Crystal & Space group & System & Functional & Remark & Result \\
\hline
Bi2 O10 Te3 & C2/c & - & DFT (PBEsol) & - & cell volume per atom 15.9 Å^3/atom \\
TiCu5 & F-43m & +1% uniaxial strain along [110] & HSE06 hybrid DFT & - & calculated energy gap 0.00 eV \\
Au1 Cs1 O1 & I4/mmm & - & CAM-B3LYP & - & K$_{0}$ 25 GPa \\
barium metaborate (BaB$_{2}$O$_{4}$) & R3c & uniaxial strain ε = +1% along [0001] & DFT (PBEsol) & without LO-TO splitting & highest-frequency Γ mode without LO–TO splitting 1518 1/cm \\
Al2 Ba2 S9 Sn1 Sr1 & P$\bar{3}$m1 & - & MACE-MPA-0 (machine-learned potential) & - & lowest q = 0 optical phonon frequency ν$_{opt}$ (minus sign if imaginary) -70.02 1/cm \\
Hg5 Se4 Te1 & R3m & (0001) plane strained biaxially by +1.5% & r2SCAN meta-GGA & - & calculated energy gap 0.00 eV \\
silver(I) tricyanomethanide (AgC$_{4}$N$_{3}$) & Ima2 & under an applied pressure of 6 GPa & rev-vdW-DF2 & - & first-shell N bond distance (max.) 1.169 Å; change in cell volume -18.28 % \\
RuTi2O6 & P312 & - & TPSS & - & density of states within about 0.2 eV of the Fermi energy 0.323 states/eV per atom; spin polarization P close to the Fermi level -86.37 %; maximum local spin moment 1.273 Bohr magnetons \\
Bi1 Ni1 V1 & P6$_{3}$/mmc & - & DFT-LDA & not the ground state & calculated energy gap 0.00 eV \\
NbCuNi & Pma2 & - & HSE06 hybrid DFT & doubtful: it includes the strain energy of another functional's geometry & E$_{form}$ 0.12 eV/atom \\
C1 Se8 Si3 & C2 & - & r2SCAN meta-GGA & - & average distance from the Se site to its first coordination shell 2.189 Å \\
Ir1 Ni7 & P4/mmm & - & HSE06 hybrid DFT & - & calculated energy gap 0.00 eV \\
Ru3Ir2Ni2 & R-3m & +1% biaxial strain in the (10-10) plane & HSE06 hybrid DFT & - & calculated energy gap 0.00 eV \\
Co4 Fe4 Mn1 Ni1 & P4mm & - & vdW-DF2 & - & net spin moment 1.52 μB/atom \\
Ag1 F3 Hg1 & Pm$\bar{3}$m & - & HSE06 hybrid DFT & doubtful: it includes the strain energy of another functional's geometry & E$_{form}$ -1.16 eV/atom \\
C$_{4}$H$_{12}$CdI$_{2}$N$_{4}$O$_{4}$ & Fdd2 & - & MACE-MPA-0+D3(BJ) (machine-learned potential) & - & cell volume per atom 13.3 Å^3/atom \\